{"formula": "CoHfZn", "sg": "Cmcm", "case": "uniaxial strain ε = +1.5% along [100]", "xc": "r²SCAN", "volume per atom [Å³/atom]": 15}
{"formula": "ordered Al0.25In0.75P0.5As0.25Sb0.25", "sg": "P1", "case": "uniaxial strain ε = +2% along [010]", "xc": "HISS", "softest optical mode frequency at q = 0 (negative if unstable) [1/cm]": 67.98}
{"formula": "LuN4Sc3", "sg": "P4/mmm", "xc": "PET-OMAD-S (machine-learned potential)", "arithmetic mean of the Voigt and Reuss shear moduli [GPa]": 159.8, "E_VRH [GPa]": 375.8, "elastic stiffness constant C11 [GPa]": 417.9, "elastic stiffness constant C12 [GPa]": 82.11, "elastic stiffness constant C13 [GPa]": 83.49, "elastic stiffness constant C33 [GPa]": 406.9}
{"formula": "MoSSe3Ti", "sg": "P3m1", "xc": "HISS", "remark": "doubtful", "calculated bandgap [eV]": 0.3}
{"formula": "AuCd2GaTe4", "sg": "I-42m", "xc": "PBEsol", "arithmetic mean of the Voigt and Reuss shear moduli [GPa]": 16.59, "E_VRH [GPa]": 44.55, "elastic stiffness constant C11 [GPa]": 61.02, "elastic stiffness constant C12 [GPa]": 40.71, "elastic stiffness constant C13 [GPa]": 40.32, "elastic stiffness constant C33 [GPa]": 60.84}
{"formula": "CuLa2LiO2S2", "sg": "P-4m2", "case": "under biaxial strain of +1.6% in the (100) plane, other dimensions fixed", "xc": "PBEsol", "softest optical mode frequency at q = 0 (negative if unstable) [1/cm]": 62.10, "one-third of the trace of the high-frequency dielectric tensor": 6.491, "long-wavelength refractive index n_∞ averaged over polarisation directions": 2.548}
{"formula": "GaAl2N3", "sg": "Imm2", "case": "+0.75% uniaxial strain along [001]", "xc": "MACE-MPA-0 (machine-learned potential)", "ΔE vs. the undeformed cell [meV/atom]": 0.321, "uniaxial stress (tension positive) [GPa]": 1.255}
{"formula": "AsIn6N2P3", "sg": "P3m1", "xc": "PET-MAD-S 1.6 (machine-learned potential)", "softest optical mode frequency at q = 0 (negative if unstable) [1/cm]": 31.25}